DFT results

- Pd2Ni2AuIn5 intermetallic (No. 6), (001) plane strained biaxially by -2%: PBEsol lattice constant a 5.273 Å, lattice constant b 4.304 Å, lattice constant c 7.911 Å, density 10.19 g/cm³, mean distance to the nearest neighbour 2.622 Å, shortest distance from Ni to its first shell of neighbours 2.594 Å
- lithium cobalt niobium oxide Li3Co2NbO6 (No. 12): PBEsol net magnetic moment 0.52 μB/atom
- yttrium thallium oxide YTlO3 (No. 155): HSEsol theoretical smallest direct gap 2.386 eV
- PdNiIn2Sn4 intermetallic (No. 164): SevenNet-l3i5 (machine-learned potential) bulk modulus 55 GPa